formula	space group	case	functional	remark	result	experiment
cubic tungsten trisulfide	#221	-	PBE+D3(BJ)	-	density of states within about 0.2 eV of the Fermi level 0.631 states/eV per atom; mean Fermi velocity 5.262 10⁵ m/s; energy relative to the P4/ncc structure 333.2 meV/atom	-
tetragonal perovskite barium titanate	-	ε$_{biax}$ = -3% in the (100) plane	GGA-PBEsol	doubtful	hole mass (harmonic mean over directions) 1.119 m_e; energy relative to the unstrained cell 20.76 meV/atom	-
HfSn4S10	P-3m1	-	GLLB-SC	-	hole mass (harmonic mean over directions) 1.228 m_e	-
monoclinic SiGe	#11	ε$_{biax}$ = +1% in the (001) plane	GGA-PBE	-	electron effective mass 0.15 m_e	-
Li4BaN2	I41/amd	-	GGA-PBEsol	-	formation energy -0.47 eV/atom	-
rutile niobium dioxide	#136	-	GGA-PBEsol	doubtful	mean distance to the nearest neighbour 2.008 Å; lattice constant a 4.910 Å; mean distance from the Nb site to its 6 nearest neighbours 2.039 Å	a = 4.84 Å (rutile)
monoclinic Ru$_{5}$GeSi$_{2}$	#10	-	GGA-PBEsol	doubtful: the average over energy may be far from the value at the Fermi level itself, and can even change the other way	density of states within about 0.4 eV of the Fermi level 0.776 states/eV per atom	-
WMoSe$_{4}$	-	free-standing 2D crystal, uniaxial strain of +2.25% parallel to the shortest primitive vector	Stillinger-Weber (force field)	-	energy relative to the unstrained cell 5.482 meV/atom; uniaxial stress, positive in tension 2.466 N/m	-
Bi2SeTe2	-	sheet	GGA-PBE	-	ionization potential 5.48 eV	-
monoclinic Ca$_{2}$Ag$_{3}$Ga$_{3}$	#6	ε$_{biax}$ = -1.5% in the (010) plane	GGA-PBE	-	density of states within about 0.2 eV of the Fermi level 0.468 states/eV per atom; energy relative to the unstrained cell 3.076 meV/atom; mean in-plane stress, positive in tension -1.401 GPa	-
ZrAs	Fm-3m	-	PET-MAD-S 1.6 (machine-learned potential)	-	bulk modulus 108 GPa	-
tetragonal TaTiN$_{2}$	#123	ε$_{biax}$ = +2.4% in the (001) plane	revPBE	doubtful	energy relative to the unstrained cell 23.86 meV/atom	-